DFT results

DFT (r2SCAN) predicts that MnZr2Ge2 (space group C2/m, #12) has an E_f of -0.71 eV atom⁻¹.
DFT (r2SCAN) predicts that Ag6CuPd2 (space group C2/m, #12) has an E_f of -0.01 eV atom⁻¹.
DFT (r2SCAN) predicts that SnSrS2F (space group P4/nmm, #129) has an E_f of -1.96 eV atom⁻¹.
DFT (r2SCAN) gives VWMoMn (space group F-43m) an E_f of -0.01 eV atom⁻¹.
DFT (r2SCAN) gives Ga3PtCa4 (space group Pmm2, #25) an E_f of -0.67 eV atom⁻¹.
DFT (r2SCAN) predicts that LaYIn2 (space group Pmmm) has an E_f of -0.64 eV atom⁻¹.
DFT (r2SCAN) predicts that BiCo6Y12 (space group Im-3, #204) has an E_f of -0.20 eV atom⁻¹.
r2SCAN+rVV10 gives HfAuTlTe3 (space group P21/m, #11) an E_f of -0.60 eV atom⁻¹.
DFT (r2SCAN) predicts that Fe2Pt (space group C2/m) has an E_f of -0.21 eV atom⁻¹.
DFT (r2SCAN) gives Y2AsSe (space group P4/mmm, #123) an E_f of -1.97 eV atom⁻¹.
DFT (r2SCAN) predicts that AlSr2NaP3 (space group C2/m, #12) has an E_f of -1.07 eV atom⁻¹.
r2SCAN+rVV10 gives IrCo3Te8 (space group C2/m, #12) an E_f of -0.20 eV atom⁻¹.